LaSrTe₂ (P3̄m1, No. 164) / r²SCAN+rVV10 / cell volume per atom: 35 Å^3/atom